Formula	System	Functional	Remark	Quadrupole coupling C_Q of ¹¹⁵In [MHz]	Field-gradient asymmetry η
low-density non-crystalline InGaZnO4 (mass density 5.24 g/cm³)	In atom (with a share of the trapped electrons; neighbours O at 2.09, 2.19, 2.21 and 2.57 Å; nearest metal In at 2.74 Å; 1.56 Å from the defect) at an O vacancy holding one H (charge -1; as H on metal; the missing O was bonded to 2 In and 1 Ga; nearest metals In at 1.6 Å, In at 2.0 Å, In at 2.9 Å, In at 3.5 Å and Ga at 3.5 Å)	LAK on r²SCAN geometries	such values missed their lab check, which had only other elements; a learned potential made the glass; metals trap two of the electrons, and in HSE06 such forms are almost never as stable as charge +1	-357	0.09